DFT results

- Ga3IrY2 [Cm]: r²SCAN interband ε2 (0.5 eV) 47, interband ε2 (0.75 eV) 35, interband ε2 (1 eV) 35, interband ε2 (1.25 eV) 32, interband ε2 (1.5 eV) 22, interband ε2 (2 eV) 18
- HfTi3As2 [I4mm]: r²SCAN resistivity times mean free path along worst axis 42.5 ×10⁻¹⁶ Ω m²
- TcI2Cl2 [Immm]: r2SCAN+rVV10 largest spin moment within a sphere 1.66 μB
- C8H14N18 [P21/c]: r2SCAN+rVV10 energy above hull 374 meV/atom, cohesive energy 4.35 eV/atom, density 1.62 g/cm³
- BeKO4P [Pna2_1]: HSE calculated band gap 7.21 eV
- Ca2Pt2P [C2/c]: r²SCAN mean interband ε2 from 800 to 2500 nm 21
- CdO8Pb2U [Cmmm]: r²SCAN distance to the next valence band 0.11 eV
- FrPbSn [P4/nmm]: r²SCAN mean Bader basin volume (Fr) 49.5 Å³, mean Bader basin volume (Pb) 34.6 Å³, mean Bader basin volume (Sn) 45.0 Å³
- Au2La2Zn15 [R-3m]: r²SCAN mean Bader charge (La) 1.44 e, mean Bader charge (Au) -0.84 e, mean Bader charge (Zn) -0.08 e
- Br6CuMo [R-3]: r2SCAN+U+rVV10 magnetic moment 0.12 μB per atom
- Nb6Mn5Fe [Immm]: r²SCAN magnetic moment 0.00 μB per atom
- CaZn4Ge3 [P4/mmm]: r²SCAN states at the Fermi level 0.17 per eV per atom
- CoIr6Ru [P4/mmm]: r²SCAN calculated band gap 0.00 eV
- Sb5Y4Zr [I4/m]: r2SCAN+rVV10 nearest neighbours (Zr–Sb) 2.97 Å, nearest neighbours (Y–Sb) 3.05 Å
- CoZn6 [Cmmm]: r²SCAN field gradient Vzz (Co) 3.04 ×10²¹ V/m², field gradient's asymmetry (Co) 0.93, quadrupole coupling size (Co) 30.9 MHz, highest NQR line (Co) 6.00 MHz
- MoO3 [P6_3]: r²SCAN hole mass (in the ab plane) 8.0 m_e, hole mass (along c) 2.2 m_e
- AlCrO6Sc2 [R3]: HSE calculated band gap 5.23 eV
- AuCu3Sr4 [Pmm2]: r²SCAN states at the Fermi level per eV per atom of its element (Sr 4d) 0.67, states at the Fermi level per eV per atom of its element (Cu 3d) 0.060, states at the Fermi level per eV per atom of its element (Au 5d) 0.049
- Rb3SSe2 [P-62m]: HSE calculated band gap 1.89 eV
- FO3SbSe [P2_1/m]: r2SCAN+rVV10 mean Bader charge (Sb) 2.16 e, mean Bader charge (Se) 2.11 e, mean Bader charge (O) -1.17 e, mean Bader charge (F) -0.77 e
- TiV2O6 [Cm]: r2SCAN+U electron effective mass 6.80 electron masses
- CuPtW [P4/nmm]: r²SCAN colour CIELAB (L*) 83, colour CIELAB (a*) 1, colour CIELAB (b*) 3, colour CIELAB (C*) 3
- Au2In4Y [P2_1/m]: r²SCAN plasma frequency 3.58 eV, rms Fermi velocity 6.52 ×10⁵ m/s, resistivity times mean free path 26.5 ×10⁻¹⁶ Ω m², lowest plasma frequency 3.05 eV, highest plasma frequency 4.28 eV, resistivity times mean free path along best axis 19.0 ×10⁻¹⁶ Ω m²
- CaRh2Si [P6_3/mmc]: r²SCAN mean Bader basin volume (Ca) 12.9 Å³, mean Bader basin volume (Rh) 20.7 Å³, mean Bader basin volume (Si) 12.4 Å³